Calculated properties

According to DFT (r2SCAN), the (201) surface of Sc4BSe3 (Cmmm) has a surface energy γ of 0.68 J/m^2.
At the DFT (r2SCAN) level, the (101) surface of Nb5AlSn2 (I4/mcm) shows a surface energy γ of 1.93 J/m^2.
According to DFT (r2SCAN), the (10-2) surface of Mn3Al2B2 (P2/m) has a surface energy γ of 1.96 J/m^2.
According to r²SCAN+rVV10, a (102)-oriented surface of Ba1 Cd1 S2 (Pnma) has a surface energy γ of 0.68 J/m^2.
According to r²SCAN+rVV10, a (100)-oriented surface of Bi2 In1 Te1 (P4/mmm) has a surface energy γ of 0.37 J/m^2.
According to r²SCAN+rVV10, a (101)-oriented surface of Ca1 Cl2 N2 Sr3 (Cm) has a surface energy γ of 0.61 J/m^2.
At the DFT (r2SCAN) level, a (211)-oriented surface of Al8 Fe4 Th1 (I4/mmm) shows a surface energy γ of 1.84 J/m^2.
According to DFT (r2SCAN), a (11-1)-oriented surface of Ba3 Ge2 N2 (P2_1/m) has a surface energy γ of 0.61 J/m^2.
At the DFT (r2SCAN) level, a (2-1-13)-oriented surface of Ca3 Ge1 N3 (R-3) shows a surface energy γ of 1.12 J/m^2.
At the DFT (r2SCAN) level, a (31-1)-oriented surface of Cu3 Pd4 (C2/m) shows a surface energy γ of 1.53 J/m^2.
At the DFT (r2SCAN) level, a (10-1)-oriented surface of Ca1 Te4 Tm2 (P2/m) shows a surface energy γ of 0.41 J/m^2.
According to DFT (r2SCAN), a (2-1-12)-oriented surface of La1 O6 Sb1 Zr1 (P312) has a surface energy γ of 1.08 J/m^2.
According to r²SCAN+rVV10, the (023) surface of ScAl7N8 (Cm) has a surface energy γ of 2.39 J/m^2.
At the DFT (r2SCAN) level, a (0001)-oriented surface of Ga3 O1 Ti5 (P6_3/mcm) shows a surface energy γ of 1.86 J/m^2.
At the DFT (r2SCAN) level, a (010)-oriented surface of B2 Cs1 O6 Ta1 (Pmn2_1) shows a surface energy γ of 0.45 J/m^2.
According to DFT (r2SCAN), the (111) surface of CuRuO4 (Pnc2) has a surface energy γ of 0.82 J/m^2.